[LAK on r2SCAN geometries] amorphous InGaZnO₄ with a low mass density of 4.75 g cm⁻³, O atom (bonded to 2 Ga and 1 Zn; 2.73 Å from the defect) at an O vacancy holding one H (charge -1; as H on metal; the missing O was bonded to 1 In, 2 Ga and 1 Zn; nearest metals Ga at 1.9 Å, Ga at 2.2 Å, In at 2.3 Å, Ga at 2.9 Å and Zn at 3.0 Å) (remark: such values missed their lab check; a learned potential made the glass; metals trap two of the electrons, and in HSE06 such forms are almost never as stable as charge +1): electric quadrupole coupling constant C_Q of the O-17 nucleus = 5.06 MHz
[r2SCAN+rVV10] amorphous SiO2 with 4.1 OH per nm², reaction O-H* + Ru(acac)2(CO)2 → O-Ru(acac)(CO)2* + Hacac (Ru(acac)2(CO)2 = bis(acetylacetonato)dicarbonylruthenium) at a full inhibitor layer of acetic acid (bound by AcOH + OH* → C2H3O2* + H2O; 3.4 per nm²), 1.45 nm² cell (remark: not checked against measurements; crowded by its periodic images; from a constrained structure, not a true saddle; one patch of a glass that a learned potential made; other bonds change too; the slab has a lower form): activation barrier from the adsorbed state = 2.28 eV